DFT results

1. Ag2CoSnS4 (I-42m): AM05 (remark: not the ground state) N(E) within ~0.2 eV of E$_F$ 0.428 states/eV per atom, spin polarisation near the Fermi level -94.68 %, maximum site-projected spin moment 2.138 μB